Fe2Co in P-6m2, hexagonal, (11-20) facet, 4.9-Å-thick slab
functional: PET-OMat-S (machine-learned potential)
remark: doubtful
surface formation energy: 2.38 J/m2

Ga2AlP2Sb in Imm2, orthorhombic
functional: GGA-PBEsol
E_f: -0.30 eV atom⁻¹

UAuSn in P63/mmc, hexagonal, (11-20) facet, 7.5-Å-thick slab
functional: GGA-PBEsol
work function: 3.94 eV

Mg2RhSi in P63/mmc, hexagonal, neutral Mg vacancy (VMg), supercell size: 32 atoms, reference: pure elements
functional: r2SCAN-L
remark: doubtful: it includes the strain energy of another functional's geometry
E_form: 0.93 eV

BaAg3In, film, in (100) orientation,, roughly 8 angstroms thick
functional: HSEsol+SOC
work function: 3.57 eV

ScIrGa2 in P21/m, monoclinic, (0 0 1) facet, 4.8-Å-thick slab
functional: HSE
calculated bandgap energy: 0.00 eV

CoCu2Al4 in R-3m, rhombohedral, (11-20) facet, 4.1-Å-thick slab
functional: GGA-PBEsol
surface formation energy: 1.58 J/m2

MgYAl4 in P-3m1
functional: HSE
remark: doubtful: it includes the strain energy of another functional's geometry
E_f: -0.30 eV atom⁻¹

Sn2SiTe2SeS in Cm
functional: HSE
theoretical density: 4.186 g/cm^3
mean NN distance: 2.406 Å
cell parameter a: 10.75 Å
lattice parameter b: 8.208 Å
unit-cell edge length c: 6.279 Å
β angle of the conventional unit cell: 115.2 degrees

CrPt in P4/mmm, neutral Cr-on-Pt antisite, 32-atom cell
functional: PBEsol+DMFT
remark: not the ground state
maximum long-time d-shell magnetic moment in the paramagnetic phase: 1.611 Bohr magnetons
largest instantaneous d-shell magnetic moment: 2.608 Bohr magnetons

NbAuAl in P-6m2, hexagonal, (11-20) facet, 10.9-Å-thick slab
functional: HSE
remark: doubtful: the smearing may have much effect on the result
work function: 4.67 eV

YZn2Sn2 in Cmcm, orthorhombic, (0 0 1) facet, 4.3-Å-thick slab
functional: GGA-PBEsol
mean NN distance: 2.716 Å
z_max − z_min of the slab's atomic positions: 3.005 Å
closest atom–atom distance: 2.464 Å